DFT results

We ran DFT-r2SCAN on heavily doped AlAs (F-43m) with 1.56% substitution of As by C ([C] = 3.4×10²⁰ cm⁻³) (periodic neutral impurities, r2SCAN lattice of the undoped host, spin-orbit coupling neglected) (remark: the same calculation in HSE06 missed its lab check) and found that its hole Drude effective mass is 0.548 m_0 and its unscreened Drude plasma energy is 0.926 eV.
We ran DFT-r2SCAN on heavily doped AlAs (F-43m) with 3.12% substitution of Al by Zn ([Zn] = 6.8×10²⁰ cm⁻³) (periodic neutral impurities, r2SCAN lattice of the undoped host, spin-orbit coupling neglected) (remark: the same calculation in HSE06 missed its lab check) and found that its hole Drude effective mass is 0.555 m_0 and its unscreened Drude plasma energy is 1.30 eV.
We ran DFT-r2SCAN on heavily doped SiGe (F-43m) with 3.12% substitution of Si by Be ([Be] = 7.3×10²⁰ cm⁻³) (ordered alloy, neutral dopants in a periodic supercell, undoped r2SCAN lattice parameters, without SOC) (remark: the same calculation in HSE06 missed its lab check) and found that its hole Drude effective mass is 0.351 m_0 and its unscreened Drude plasma energy is 2.40 eV.